Task: estimate the DFT (PBE) result for rhombohedral aluminum carbide (under biaxial strain of +1.5% in the (0001) plane).
Answer: direction-averaged hole mass m_h (harmonic mean) 0.695 m0, energy difference ΔE with respect to the unstrained lattice 6.535 meV per atom and average in-plane stress (σ_xx + σ_yy)/2 (tensile > 0) 5.851 GPa

Q: What does PET-OMat-S (machine-learned potential) give for ordered Mg₀.₅Hg₀.₅Se (space group P6̄m2) (remark: doubtful: it includes the strain energy of another functional's geometry)?
A: The E_f is -0.6 eV atom⁻¹.